1. rock-salt SrO (Fm-3m): a thermal average over PBEsol's bands (fitted to HSE06's, with spin-orbit coupling) hole conductivity effective mass (HSE06 bands) 1.671 m_0
2. RbMg<sub>4</sub>As<sub>2</sub>P (P4/mmm): a thermal average over PBEsol's bands (fitted to HSE06's, with spin-orbit coupling) hole conductivity effective mass (HSE06 bands) 0.937 m_0